Simulation summary

With LDA, we obtain for rhombohedral-stacked bilayer BN (Ab Bc from bottom to top) (compressed along the stacking direction at 8 GPa, stacking written bottom first, anions in caps) (remark: not checked against measurements) an interlayer separation measured between the facing planes of atoms of 2.839 Å, an electrostatic potential difference (vacuum above minus vacuum below) of 368.8 mV, a rigid-layer shear mode frequency of 66.0 cm⁻¹, an out-of-plane rigid-layer mode frequency of 167.2 cm⁻¹ and an atom-averaged electrostatic potential of the upper layer minus that of the lower layer of 357.5 mV.
Calculations on bilayer SnSe2 stacked AbC AcB with one layer rotated in plane by 180° (compressed along the stacking direction at 8 GPa, stacking written bottom first, anions in caps) with LDA (remark: not checked against measurements) yield an interlayer separation measured between the facing planes of atoms of 2.204 Å, an electrostatic potential difference (vacuum above minus vacuum below) of 81.3 mV, a rigid-layer shear mode frequency of 37.5 cm⁻¹, an out-of-plane rigid-layer mode frequency of 64.8 cm⁻¹ and an atom-averaged electrostatic potential of the upper layer minus that of the lower layer of 89.9 mV.
Calculations on bilayer 3R-MoS2 with stacking sequence AbA-BcB from bottom to top (stacking order: bottom → top, anions: uppercase) with LDA (remark: not checked against measurements) yield an interlayer separation measured between the facing planes of atoms of 2.889 Å, an electrostatic potential difference (vacuum above minus vacuum below) of -84.1 mV, a rigid-layer shear mode frequency of 26.0 cm⁻¹, an out-of-plane rigid-layer mode frequency of 37.8 cm⁻¹, a ΔE_VB at K (two highest valence bands) of 93 meV and an atom-averaged electrostatic potential of the upper layer minus that of the lower layer of -81.6 mV.
With rev-vdW-DF2, we obtain for bilayer PtS2 stacked AbC AcB with one layer rotated in plane by 180° (compressed along the stacking direction at 2 GPa, stacking written bottom first, anions in caps) (remark: not checked against measurements; sensitive to the choice of valence shells) an interlayer separation measured between the facing planes of atoms of 2.579 Å.
With r²SCAN+rVV10, we obtain for a parallel bilayer of WSi2N4 on MoSi2N4 in AbBcBbA BcCaCcB stacking (sites lettered from the bottom, anions in capitals, strained to a common lattice) (remark: not checked against measurements) an interlayer separation measured between the facing planes of atoms of 2.994 Å, an electrostatic potential difference (vacuum above minus vacuum below) of 133.1 mV, a rigid-layer shear mode frequency of 17.1 cm⁻¹, an out-of-plane rigid-layer mode frequency of 31.3 cm⁻¹ and an electron transfer from the bottom layer to the top layer of -2.69 ×10¹² cm⁻².
With LDA, we obtain for a bilayer of α-In2Se3-type In2S3 (fourfold side down) in AbBcA BaAcB stacking (stacking order: bottom → top, anions: uppercase) (remark: not checked against measurements; rough, as the gap is nearly or fully closed; a layer's own planes slip at some shifts, so it may keep its form only by symmetry) an interlayer separation measured between the facing planes of atoms of 2.802 Å, an electrostatic potential difference (vacuum above minus vacuum below) of -2725.7 mV, a rigid-layer shear mode frequency of 15.9 cm⁻¹ and an out-of-plane rigid-layer mode frequency of 26.8 cm⁻¹.
With LDA, we obtain for a parallel bilayer of SnS2 on H-MoTe2 in AbA BcA stacking (stacking listed bottom to top, anions in uppercase, layers strained to a common in-plane lattice constant) (remark: not checked against measurements) an interlayer separation measured between the facing planes of atoms of 2.963 Å, an electrostatic potential difference (vacuum above minus vacuum below) of -308.9 mV, a rigid-layer shear mode frequency of 23.2 cm⁻¹ and an out-of-plane rigid-layer mode frequency of 33.5 cm⁻¹.
With optB86b-vdW, we obtain for an antiparallel bilayer of GaSe in AbbA BaaB stacking (sites lettered from the bottom, anions in capitals) (remark: not checked against measurements; sensitive to the choice of valence shells) an interlayer separation measured between the facing planes of atoms of 3.244 Å.